DFT results

amorphous SiO2 with a surface OH density of 4.1 nm⁻², N atom (in C8H26N4Zr; bonded to H, 2 C and Zr; donating an H bond to O; one of 2 alike) of reacted Zr(NMe2)4 (turned into C8H26N4Zr (with H2 from the slab, on O)), coverage 0.69 per nm²; HSE06 ΔSCF on r²SCAN+rVV10 geometries (remark: not checked against measurements; one small patch, and a learned potential made the glass; the surface is metastable, as it has a lower form; other products may be lower); binding-energy shift of the N 1s photoelectron peak relative to the N site bonded to 2 C and Zr in the gas-phase TDMAZ precursor: 2.59 eV
β-Si3N4(0001) surface with 6.0 NH2 and 6.0 NH groups per nm², N atom (in C6H18HfN3; bonded to 2 C and Hf; one of 2 alike) of the adsorbed product of the step N-Hf(NEtMe)3* + NH3 → N-Hf(NH2)(NEtMe)2* + HNEtMe (earlier: Hf(NEtMe)4 binds at N-H and loses NEtMe as HNEtMe), coverage 0.67 per nm²; HSE06 ΔSCF on r²SCAN+rVV10 geometries (remark: not checked against measurements; the product may have lower forms); XPS chemical shift of N 1s referenced to N bonded to 2 C and one Hf in TEMAHf vapor: -1.71 eV